First-principles data

PBE run on tetragonal lanthanum dicarbide (I4/mmm) finished: DOS near EF (about ±0.2 eV) = 0.345 states/eV per atom, mean Fermi speed = 7.117 10⁵ m/s